DFT results

compound  space group  system  functional  result
Sn3Pb5O12  P1, triclinic  (001) in-plane biaxial strain of -0.5%  DFT (PBEsol)  energy relative to the unstrained cell 0.405 meV/atom; mean in-plane stress, positive in tension -0.903 GPa
K2TlVSe4  I-42m  +1% uniaxial strain along [001]  PET-OMat-S+D3(BJ) (machine-learned potential)  energy relative to the unstrained cell 0.438 meV/atom; uniaxial stress, positive in tension 0.487 GPa
B2NP  P-4m2, tetragonal  (001) in-plane biaxial strain of -2%  WC  energy relative to the unstrained cell 11.22 meV/atom; mean in-plane stress, positive in tension -10.74 GPa
ScAl2N3  P-6m2, hexagonal  uniaxially strained by +1.5% along [1-100], zero transverse strain  MACE-MPA-0 (machine-learned potential)  energy relative to the unstrained cell 2.219 meV/atom; uniaxial stress, positive in tension 4.167 GPa
SnGe2  P-3m1  +0.5% biaxial strain in the (0001) plane  GFN1-xTB (tight binding)  energy relative to the unstrained cell 0.445 meV/atom; mean in-plane stress, positive in tension 0.523 GPa
YGaAl3N5  Imm2  +1% biaxial strain in the (100) plane  DFT-LDA  energy relative to the unstrained cell 2.702 meV/atom; mean in-plane stress, positive in tension 3.809 GPa
MgZn2O3  I4/mmm, tetragonal  (001) in-plane biaxial strain of +2.25%  r²SCAN-L  energy relative to the unstrained cell 5.543 meV/atom; mean in-plane stress, positive in tension 4.550 GPa
InAl2N3  Imm2, orthorhombic  under biaxial strain of +3.6% in the (001) plane, other dimensions fixed  r2SCAN meta-GGA  energy relative to the unstrained cell 36.05 meV/atom; mean in-plane stress, positive in tension 12.78 GPa
HgGa2S2Se2  C2, monoclinic  +3% [100]/[010] shear strain  PET-OMat-S (machine-learned potential)  energy relative to the unstrained cell 1.992 meV/atom; shear stress 0.820 GPa
high-temperature tetragonal NbPO5  -  under biaxial strain of +1.6% in the (100) plane, other dimensions fixed  r²SCAN+D3(BJ)-ATM  energy relative to the unstrained cell 5.098 meV/atom; mean in-plane stress, positive in tension 4.027 GPa
Cs2AgBiCl6 double perovskite  Fm-3m, cubic  (001) in-plane biaxial strain of -1.6%  rev-vdW-DF2  energy relative to the unstrained cell 2.933 meV/atom; mean in-plane stress, positive in tension -0.971 GPa
Mg2La2Pd  I4/mmm, tetragonal  (001) in-plane biaxial strain of +3%  vdW-DF-C09  energy relative to the unstrained cell 7.332 meV/atom; mean in-plane stress, positive in tension 1.318 GPa
Ca2ZnCd3Ga2Al2  C2  +1.5% shear strain between [001] and [010]  SevenNet-0 (machine-learned potential)  energy relative to the unstrained cell 0.181 meV/atom; shear stress 0.176 GPa
InGa3PSb3  P3m1, trigonal  -1% uniaxial strain parallel to [0001]  GAM  energy relative to the unstrained cell 1.001 meV/atom; uniaxial stress, positive in tension -0.940 GPa
wurtzite CdS  P63mc  +0.75% shear strain between [0001] and [1-100]  PET-OMat-S+D3(BJ) (machine-learned potential)  energy relative to the unstrained cell 0.048 meV/atom; shear stress 0.094 GPa
LiHg2BSe4  I-4, tetragonal  under biaxial strain of +3% in the (001) plane, other dimensions fixed  DFT (PBEsol)  energy relative to the unstrained cell 13.36 meV/atom; mean in-plane stress, positive in tension 2.948 GPa